At the LAK on r²SCAN geometries level, an H atom (neighbours Zn at 1.72 Å (which has 3 O), Zn at 1.73 Å (3 O), In at 2.36 Å (5 O); nearest O at 2.63 and 2.69 Å) at an O vacancy holding two H (charge 0; as two H on metals; the missing O was bonded to 1 In, 1 Ga and 2 Zn; nearest metals Zn at 1.9 Å, Zn at 2.0 Å, In at 2.2 Å, Ga at 2.3 Å and Ga at 3.6 Å) in a-In–Ga–Zn–O with cation ratio In:Ga:Zn = 1:4:1 (remark: such values missed their lab check, which had only other elements; a learned potential made the glass; includes a lasting rearrangement of the glass) shows a C_Q (e²qQ/h) of ²H of -0.041 MHz and a quadrupole asymmetry parameter η of 0.53. At the RPBE//r²SCAN+rVV10 level, the ligand transfer O* + BF3 → O-BF2* + F*, which hands F to a top Mg atom (originally bonded to 5 O) on clean MgO(100) surface (simulation cell with a 1.41 nm² cross-section parallel to the surface) (remark: not checked against measurements; a lower path may exist; the saddle may be that of another motion) shows a barrier height measured from the adsorbed state of 1.74 eV, a saddle-point energy relative to the separated reactants of 0.49 eV and an activation barrier in the reverse direction of 0.08 eV. At the r²SCAN+rVV10 level, the reaction Si-CH3 + HBr → Si-Br + CH4 of one molecule with one Si-CH3 bond in hydrogenated amorphous silicon carbide (SiC:H) with 42% H (modelled as Si40C44H60) (at one 1.87 Å bond picked for a low transition state, with the attacked Si bonded to 1 H and 3 C, and the leaving C to 3 H and 1 Si at angles of 107°, 112° and 114° to the bond, in the product) (remark: the glass is a bond-switching model) shows a Bader charge on the attacked Si atom of 2.64 e and a Bader effective charge of the Br atom originating from the molecule of -0.71 e. According to LAK on r²SCAN geometries, an O atom (bonded to 2 Ga and 1 Zn; 3.29 Å from the defect) at interstitial H (charge +1; as a hydroxyl; nearest metals Ga at 2.4 Å, Zn at 2.6 Å, Zn at 2.6 Å, Ga at 2.8 Å and Zn at 3.1 Å) in a-In–Ga–Zn–O with cation ratio In:Ga:Zn = 1:3:6 (remark: such values missed their lab check; a learned potential made the glass) has a C_Q(¹⁷O) of 5.76 MHz. At the r²SCAN with HSE06 band edges level, the point defect Gd_Si in hafnon (HfSiO₄) (under the most favourable growth conditions for the dopant, Δμ_Gd = -8.08 eV and Δμ_Si = -7.1 eV relative to the elemental phases) (remark: not converged with the cell's size; the guest's 4f shell is frozen; not checked against measurements) shows a formation energy at the VBM for charge state +3 of 3.13 eV, a formation energy at the VBM for charge state +2 of 3.50 eV, a formation energy at the VBM for charge state +1 of 4.63 eV, a formation energy at the VBM for charge state -1 of 8.08 eV and a defect formation energy at mid-gap of 4.46 eV. According to r²SCAN ΔSCF on r²SCAN+rVV10 geometries, a surface O atom (bonded to Zn and Ga, and to Hf of the adsorbate; 0.5 Å below the adsorbate-free surface's top heavy atom) beside reacted Hf(NEtMe)4 (turned into C12H33HfN4 (with H from the slab, on Ga and O)) on OH-terminated amorphous InGaZnO₄ (6.9 OH nm⁻²) (coverage = 0.43/nm2) (remark: its lab check passed, but had no case like this; one small patch, and a learned potential made the glass; the surface is metastable, as it has a lower form; other products may be lower) has an O 1s core ionization energy (relative to the vacuum level of the surface with no adsorbate, calibrated using one experimental peak) of 534.40 eV, an O 1s binding energy shift relative to the substrate peak of -0.15 eV, an O 1s BE shift from the substrate line (initial-state part only) of -0.44 eV and a core-hole screening contribution to the O 1s BE shift relative to the substrate signal of 0.29 eV. According to LAK on r²SCAN geometries, an O atom (bonded to 1 In and 2 Ga; 3.95 Å from the defect) at interstitial H (charge +1; as a hydroxyl; nearest metals In at 2.5 Å, Ga at 2.5 Å, Ga at 2.7 Å, Ga at 3.1 Å and Ga at 3.1 Å) in non-crystalline In-Ga oxide of metal composition In:Ga = 1:1 (remark: such values missed their lab check; a learned potential made the glass; includes a lasting rearrangement of the glass) has a C_Q(¹⁷O) of 4.68 MHz. According to r²SCAN on HSE06 geometries, B on Ga's site next to P on N's site in wurtzite GaN (space group P63mc) (charge +1, spin 1/2, about Cs symmetry, nucleus: B with 3 N at 1.57 to 1.58 Å and 1 P at 2.15 Å, part of the defect, 2.15 Å from the atom with the most spin) (remark: this charge is never the stable one) has an e²qQ/h for ¹¹B of 2.00 MHz and a local spin population from Voronoi analysis of 0.040 electrons. At the HSE06 level, F on O's site in ZrSiO4 (space group I41/amd) (charge 0, spin 1/2, about Cs symmetry, nucleus: Zr with 7 O at 2.06 to 2.28 Å and 1 F at 2.28 Å, 3.91 Å from the atom with the most spin) (remark: hardly checked against measurements for such a metal; this charge is never the stable one; much of the isotropic part may be the PAW potential's error; the isotropic part is numerically unsure by about 3 MHz; the orbital term is left out, and may be large; the isotropic part lacks core polarization) shows a smallest-magnitude principal value of the ⁹¹Zr hyperfine tensor of 6.18 MHz, an A(⁹¹Zr) principal value (middle in magnitude) of 7.33 MHz and a zirconium-91 principal hyperfine coupling (largest in magnitude) of 10.5 MHz. At the r²SCAN on HSE06 geometries level, the C_N-C_N complex in hexagonal BN (at the measured lattice, charge +1, spin 1/2, about C2v symmetry, nucleus: B with 2 N at 1.42 to 1.43 Å and 1 C at 1.52 Å, 1.52 Å from the atom with the most spin, mean of 2 alike) shows an e²qQ/h for ¹¹B of 4.13 MHz and a local spin population from Voronoi analysis of 0.012 electrons. According to LAK on r²SCAN geometries, an O atom (bonded to 2 In and 1 Ga; 2.55 Å from the defect) at interstitial H (charge -1; as H on metal; nearest metals Ga at 1.6 Å, In at 2.5 Å, Ga at 2.7 Å, Ga at 2.8 Å and In at 3.5 Å) in non-crystalline In-Ga oxide of metal composition In:Ga = 1:2 (remark: such values missed their lab check; a learned potential made the glass; usually not the lowest form at this charge; includes a lasting rearrangement of the glass) has a C_Q(¹⁷O) of 3.77 MHz. According to r2SCAN, TiSi2 (space group P6222) (C40 structure, in tension along [0001], other stresses relaxed) (remark: past the first instability in r2SCAN) has a volumetric strain at a tensile strain of 12.5% of 10.7 %, a volumetric strain at a tensile strain of 15% of 12.9 %, a volumetric strain at a tensile strain of 17.5% of 15.1 %, a volumetric strain at a tensile strain of 20% of 16.9 %, a volumetric strain at a tensile strain of 22.5% of 18.8 % and a volumetric strain at a tensile strain of 25% of 20.6 %.